Q: What does HSE06+D3 give for CuSbSCl$_{2}$ (Cmc2$_{1}$)?
A: The computed electronic band gap is 1.65 eV.

Q: What does r2SCAN give for Ta3ReS6 (P6322)?
A: The mean atomic volume is 17.4 Å³ per atom.

Q: What does r2SCAN give for PtSeS (P3m1)?
A: The D$_{calc}$ is 7.85 g cm⁻³, the energy relative to competing phases is 13 meV per atom and the atomization energy per atom is 4.16 eV/atom.

Task: estimate the r2SCAN result for MnFe$_{4}$Al$_{8}$ (I4/mmm).
Answer: D$_{calc}$ 4.54 g cm⁻³, atomization energy per atom 4.11 eV/atom and total DOS at the Fermi energy 0.411 per eV per atom

Q: What does r²SCAN+rVV10 give for cubic perovskite KPbCl$_{3}$?
A: The D$_{calc}$ is 3.32 g cm⁻³, the energy relative to competing phases is 146 meV per atom and the atomization energy per atom is 3.24 eV/atom.

Task: estimate the r2SCAN result for Ba$_{3}$Zr$_{2}$Os$_{2}$O$_{12}$ (P$\bar{4}$m2).
Answer: mean atomic volume 14.1 Å³ per atom

Q: What does HSE06 give for hexagonal yttrium hydroxide (P6$_{3}$/m)?
A: The computed electronic band gap is 5.56 eV.

Q: What does r2SCAN give for CeZnSn (P$\bar{6}$m2)?
A: The mean atomic volume is 25.6 Å³ per atom.

Task: estimate the r2SCAN result for Ti$_{4}$AlCO$_{2}$ (P6$_{3}$/mmc).
Answer: computed electronic band gap 0.00 eV

Task: estimate the r2SCAN result for CaHgO$_{2}$ (P6$_{3}$/mmc).
Answer: D$_{calc}$ 6.55 g cm⁻³ and energy relative to competing phases -106 meV per atom

Task: estimate the HSE06 result for Bi3CuTe4Br2 (P31m).
Answer: computed E$_{g}$^dir 1.47 eV

Q: What does LDA give for InHf2NbO8 (P1) (compare: mixture)?
A: The V$_{0}$ (LDA) is 11.15 Å³ per atom and the LDA formation energy is -3.192 eV/atom.